Computed values

Formula & System & Theory & Remark & Result \\
\hline
clean W(110) & reaction HfCp(NMe2)3 → Hf(C5H5)(NMe2)2* + NMe2* (HfCp(NMe2)3 = (cyclopentadienyl)tris(dimethylamido)hafnium) at a full inhibitor layer of acetic acid (bound by AcOH → C2H3O2* + ½ H2; 7.4 per nm²), 10 Pa gas pressure, 1.48 nm² cell & transition-state theory on r²SCAN+rVV10 & not checked against measurements; from a constrained structure, not a true saddle; the final products' energy is unknown; the inhibitors move aside, over an unknown barrier; with estimated vibrations & log10 of the net rate per site in s⁻¹, ignoring competing reactions (150 °C) -90.6; log10 of the net rate per site in s⁻¹, ignoring competing reactions (250 °C) -74.7; log10 of the net rate per site in s⁻¹, ignoring competing reactions (350 °C) -63.8 \\
amorphous SiO$_2$ with 4.1 OH per 100 Å² of surface & reaction WF6 → WF5* + F* at a full inhibitor layer of bis(dimethylamino)dimethylsilane (bound by SiMe2(NMe2)2 + H* → SiC4H12N* + C2H7N; 2.1 per nm²), less one molecule per cell,, 10 Pa gas pressure, 1.45 nm² cell & transition-state theory on optB88-vdW//r²SCAN+rVV10 & not checked against measurements; a product has no bond to the surface, and might desorb; one patch of a glass that a learned potential made; the reference layer relaxed to a lower form; the slab has a lower form; with estimated vibrations & log10 of the net rate per site in s⁻¹, ignoring competing reactions (250 °C) -13.0; log10 of the net rate per site in s⁻¹, ignoring competing reactions (400 °C) -10.4; log10 of the net rate per site in s⁻¹, ignoring competing reactions (550 °C) -8.7 \\
bare Ru(0001) & reaction HfCp(NMe2)3 → Hf(C5H5)(NMe2)2* + NMe2* (HfCp(NMe2)3 = (cyclopentadienyl)tris(dimethylamido)hafnium) at a full inhibitor layer of iodoethane (bound by EtI → C2H4* + I* + ½ H2; 2.5 per nm²), 1.57 nm² cell, gas at 10 Pa & transition-state theory on r²SCAN+rVV10 & not checked against measurements; from a constrained structure, not a true saddle; the final products' energy is unknown; the inhibitors move aside, over an unknown barrier; with estimated vibrations & log10 of the net rate per site in s⁻¹, ignoring competing reactions (150 °C) -26.4; log10 of the net rate per site in s⁻¹, ignoring competing reactions (250 °C) -22.7; log10 of the net rate per site in s⁻¹, ignoring competing reactions (350 °C) -20.2 \\
clean Mo(110) & reaction [C5H13O2Si]* + Mo(NtBu)2(NMe2)2 → NMe2* + [C5H13O2Si]Mo(NtBu)2(NMe2)* (Mo(NtBu)2(NMe2)2 = bis(tert-butylimido)bis(dimethylamido)molybdenum) at a full inhibitor layer of trimethoxy(propyl)silane (bound by Si(nPr)(OMe)3 → SiC5H13O2* + CH2O* + ½ H2; 2.0 per nm²), 10 Pa gas pressure, 1.54 nm² cell & transition-state theory on optB88-vdW//r²SCAN+rVV10 & not checked against measurements; from a constrained structure, not a true saddle; the product can fall back, so it assumes a further step that takes 1 s; with estimated vibrations & log10 of the net rate per site in s⁻¹, ignoring competing reactions (150 °C) -33.1; log10 of the net rate per site in s⁻¹, ignoring competing reactions (250 °C) -30.5; log10 of the net rate per site in s⁻¹, ignoring competing reactions (350 °C) -28.7 \\
amorphous Al$_2$O$_3$ with 7.2 OH per 100 Å² of surface & reaction HCOOH → CHO2* + H*, 10 Pa gas pressure, 1.11 nm² cell & transition-state theory on HSE06-D3(BJ)//r²SCAN+rVV10 & r2SCAN+rVV10 missed its lab check on sticking probabilities; includes a surface proton's move; no saddle was found; one patch of a glass that a learned potential made; the product can fall back, so it assumes a further step that takes 1 s; the slab has a lower form & log10 of the net rate per site in s⁻¹, ignoring competing reactions (150 °C) 1.8; log10 of the net rate per site in s⁻¹, ignoring competing reactions (250 °C) -1.2; log10 of the net rate per site in s⁻¹, ignoring competing reactions (350 °C) -3.1; log10 of the net rate per site in s⁻¹, ignoring competing reactions (450 °C) -4.6 \\
amorphous HfO$_2$ with 6.7 OH per 100 Å² of surface & reaction [CH3S]* + HfCp(NMe2)3 → NMe2* + [CH3S]Hf(C5H5)(NMe2)2 (HfCp(NMe2)3 = (cyclopentadienyl)tris(dimethylamido)hafnium) at a full inhibitor layer of methanethiol (bound by MeSH + OH* → CH3S* + H2O; 3.3 per nm²), less one molecule per cell,, 10 Pa gas pressure, 1.19 nm² cell & transition-state theory on rev-vdW-DF2//r²SCAN+rVV10 & not checked against measurements; one patch of a glass that a learned potential made; with estimated vibrations & log10 of the net rate per site in s⁻¹, ignoring competing reactions (150 °C) -7.6; log10 of the net rate per site in s⁻¹, ignoring competing reactions (250 °C) -7.1; log10 of the net rate per site in s⁻¹, ignoring competing reactions (350 °C) -6.7 \\
amorphous TiO$_2$ with 4.1 OH per 100 Å² of surface & reaction [C2H5O]* + Ru(tmm)(CO)3 → [C2H5O]Ru(tmm)(CO)2* + CO (Ru(tmm)(CO)3 = tricarbonyl(trimethylenemethane)ruthenium) at a full inhibitor layer of ethanol (bound by EtOH + OH* → C2H5O* + H2O; 4.1 per nm²), 10 Pa gas pressure, 1.46 nm² cell & transition-state theory on rev-vdW-DF2//r²SCAN+rVV10 & not checked against measurements; an unconfirmed saddle; one patch of a glass that a learned potential made; the separated products may be too high; with estimated vibrations & log10 of the net rate per site in s⁻¹, ignoring competing reactions (150 °C) -15.1; log10 of the net rate per site in s⁻¹, ignoring competing reactions (250 °C) -12.4; log10 of the net rate per site in s⁻¹, ignoring competing reactions (350 °C) -10.5 \\
hydroxylated ($\bar{1}$11) surface of monoclinic ZrO$_2$, with 4.5 bridging OH groups per nm² & reaction O-H* + MoCl5 → O-MoCl4* + HCl at a full inhibitor layer of butanethiol (bound by BuSH + OH* → C4H9S* + H2O; 3.0 per nm²), 10 Pa gas pressure, 1.33 nm² cell & transition-state theory on HSE06-D3(BJ)//r²SCAN+rVV10 & not checked against measurements; from a constrained structure, not a true saddle; with estimated vibrations & log10 of the net rate per site in s⁻¹, ignoring competing reactions (250 °C) -3.1; log10 of the net rate per site in s⁻¹, ignoring competing reactions (400 °C) 0.6; log10 of the net rate per site in s⁻¹, ignoring competing reactions (550 °C) 2.9 \\
bare TiN(100) surface & reaction Ru(tmm)(CO)3 → Ru(tmm)(CO)2* + CO* (Ru(tmm)(CO)3 = tricarbonyl(trimethylenemethane)ruthenium) at a full inhibitor layer of 1,2,4-triazole (bound by triazole → C2H2N3* + ½ H2; 5.6 per nm²), less one molecule per cell,, 10 Pa gas pressure, 1.78 nm² cell & transition-state theory on optB88-vdW//r²SCAN+rVV10 & not checked against measurements; a higher saddle may lie on the way; an unconfirmed saddle; its electronic state is in doubt; with estimated vibrations & log10 of the net rate per site in s⁻¹, ignoring competing reactions (150 °C) -12.2; log10 of the net rate per site in s⁻¹, ignoring competing reactions (250 °C) -10.3; log10 of the net rate per site in s⁻¹, ignoring competing reactions (350 °C) -9.3 \\
H-covered Si$_{0.5}$Ge$_{0.5}$(100)-(2×1) in which both atoms of every dimer carry one H each & reaction Ge-H* + Ge2H6 → Ge-GeH3* + GeH4, 10 Pa gas pressure, 1.22 nm² cell & transition-state theory on ωB97M-V//r²SCAN+rVV10 & r2SCAN+rVV10 missed its lab check on sticking probabilities; one random arrangement of the alloy; with estimated vibrations & log10 of the net rate per site in s⁻¹, ignoring competing reactions (150 °C) -26.2; log10 of the net rate per site in s⁻¹, ignoring competing reactions (250 °C) -21.0; log10 of the net rate per site in s⁻¹, ignoring competing reactions (350 °C) -17.6; log10 of the net rate per site in s⁻¹, ignoring competing reactions (450 °C) -15.0 \\
amorphous MoO3 with 4.1 OH per nm² (a model of molybdenum's native oxide) & reaction O-H* + HfCl4 → O-HfCl3* + HCl at a full inhibitor layer of butanethiol (bound by BuSH + OH* → C4H9S* + H2O; 4.1 per nm²), less one molecule per cell,, 1.46 nm² cell, gas at 10 Pa & transition-state theory on optB88-vdW//r²SCAN+rVV10 & not checked against measurements; from a constrained structure, not a true saddle; one patch of a glass that a learned potential made; the products lie above the transition state; the separated products may be too high; with estimated vibrations & log10 of the net rate per site in s⁻¹, ignoring competing reactions (150 °C) 3.9; log10 of the net rate per site in s⁻¹, ignoring competing reactions (250 °C) 4.1; log10 of the net rate per site in s⁻¹, ignoring competing reactions (350 °C) 4.0 \\
clean Cu(111) & reaction FC6H4NH2 → C6H5FN* + H* (by C-H scission), 10 Pa gas pressure, 0.88 nm² cell & transition-state theory on r²SCAN+rVV10 & this method missed its lab check on sticking probabilities; assumes that the H is carried off & log10 of the net rate per site in s⁻¹, ignoring competing reactions (150 °C) -2.9; log10 of the net rate per site in s⁻¹, ignoring competing reactions (250 °C) -2.3; log10 of the net rate per site in s⁻¹, ignoring competing reactions (350 °C) -2.0; log10 of the net rate per site in s⁻¹, ignoring competing reactions (450 °C) -1.7 \\